Calculated properties

| Crystal | Symmetry | Case | Method | Result |
|---|---|---|---|---|
| orthorhombic Nb2Ge | Pnma, #62 | - | r²SCAN | average volume per atom 17 Å^3/atom |
| orthorhombic ScCoSi | Pnma, #62 | - | r²SCAN | average volume per atom 14 Å^3/atom |
| monoclinic LaTaN3 | Cm, #8 | - | r²SCAN | average volume per atom 14 Å^3/atom |
| Be2SnSiP4 | I-4 | - | r²SCAN | crystallographic density D_x 3.28 g/cm^3; formation energy ΔE_cp relative to the most competing phases 18 meV/atom; E_coh per atom 3.99 eV atom⁻¹ |
| CdGa2Se2 | R-3m | (0001) surface | r²SCAN+rVV10 | electron affinity at the semilocal level 4.09 eV; semilocal ionization energy 4.54 eV |
| tetragonal NiZn4 | I4/m, #87 | - | r²SCAN | average volume per atom 13 Å^3/atom |
| rhombohedral SbSe2 | R-3m, #166 | (0001) facet | r²SCAN+D4 | γ_surf 0.2 J m⁻² |
| orthorhombic GaAl2N3 | Cmc21, #36 | - | r²SCAN | crystallographic density D_x 4.28 g/cm^3; formation energy ΔE_cp relative to the most competing phases 1 meV/atom; E_coh per atom 5.36 eV atom⁻¹ |